Simulation summary

- amorphous indium hafnium zinc oxide (In:Hf:Zn = 3:1:2 in atomic ratio) with interstitial hydrogen, mean over sites: DD-PBE0 (remark: a learned potential made the glass; not checked against measurements; some of its traps are shallow in r2SCAN, and may ionise in a larger cell) (−/+) transition level below the conduction band -0.11 eV, (+1/-1) charge transition level below the conduction band minimum, after any downhill hop in each charge state -0.11 eV
- Cu(Me-amd) adsorbed on Al-terminated θ-CuAl2(001) precovered with 6.8 CH3 per nm², 1.46 nm² cell, Me-amd: N,N'-dimethylacetamidinate: r2SCAN+rVV10//rev-vdW-DF2 (remark: the same calculation in rev-vdW-DF2 missed its lab check on clean surfaces; the surface itself rearranges; the layer rearranges into a higher form than its reference, and a lower one may exist) chemisorption or physisorption energy (negative if bound) -4.30 eV
- α-cristobalite SiO2(101) with 4.9 single silanols per nm², band of the antisymmetric Ru-C stretch of CH bonded to two C and Ru (mixed with the skeletal bend at CH bonded to two C and Ru; one mode per cell) at the reacting site before the step O-Ru(C5H5)* + HCOOH → O-Ru(O2CH)* + CpH (earlier: RuCp2 binds at O-H and loses Cp as CpH), 1.6 nm² cell: PBEsol (remark: not checked against measurements) infrared intensity I⊥ (per cell, field perpendicular to the surface plane) 1.2 km/mol
- silicon (100) surface, initially bare with p(2×2) buckled dimers, after adsorption of 5.1 × 10¹⁴ HCl molecules/cm², removal of one surface atom as SiCl3(g), 1.18 nm² cell: RPBE//r2SCAN+rVV10 (remark: not checked against measurements; a rebuilt layer, which a real surface needn't reach; an upper bound) E_removal (easiest site found, any ligands from the surface) 2.30 eV
- clean Si(001)-2×1 terminated by a monolayer of Ge, neutral Pb atom on Si's site, 2.36 nm² cell: RPBE//r2SCAN+rVV10 (remark: r2SCAN+rVV10 missed its lab check) segregation energy from the ninth to the second atomic layer, negative if favourable -0.72 eV, ΔE(9→3) between dimer rows, negative when favorable -0.36 eV, segregation energy from layer 9 to layer 3 (beneath a dimer row), negative if favorable -0.32 eV, energy change on moving the atom from the ninth to the fourth layer, between dimer rows -0.26 eV, segregation energy from the ninth to the fourth atomic layer (under a dimer row), negative if favourable -0.07 eV, ΔE_seg (L9 → L6), <0 favourable -0.04 eV
- α-AlF3(01-12), six-coordinated site, reaction Al(hfac)3* → Al vacancy + Al(hfac)3(g) at a top Al atom (originally bonded to 6 F), 1.92 nm² cell: ωB97M-V//r2SCAN+rVV10 (remark: not checked against measurements; a state may be metastable) E_des(etch product) 3.62 eV
- amorphous mixed oxide of indium, gallium and zinc in the atomic proportions 5:1:3, O atom (bonded to 2 In and 1 Zn; 3.55 Å from the defect) at interstitial H (charge -1; as a hydroxyl; nearest metals Zn at 2.6 Å, Zn at 2.6 Å, In at 2.6 Å, In at 2.6 Å and Ga at 2.7 Å): r2SCAN (remark: not checked against measurements; a learned potential made the glass; metals trap two of the electrons, and in HSE06 such forms are almost never as stable as charge +1; includes a lasting rearrangement of the glass; without the cell's charged background, about 0.2 eV higher per unit of positive charge; with the core hole its sign may differ) initial-state O 1s core-level binding energy shift relative to the O average in the defect-free film 0.05 eV, O 1s binding energy shift in the initial-state approximation, relative to the same atom without the defect -0.07 eV
- amorphous mixed oxide of indium, gallium and zinc in the atomic proportions 2:1:3, O atom (bonded to 1 In, 1 Ga and 1 Zn at 1.85 to 2.16 Å), defect-free, quenched sample 5: r2SCAN (remark: such values missed their lab check; a learned potential made the glass) ¹⁷O QCC (C_Q) 5.08 MHz, EFG asymmetry parameter η 0.45